Simulation summary

SbAtBr₂ (C2/m, No. 12) / DFT-HSE06 / computed band gap 2.20 eV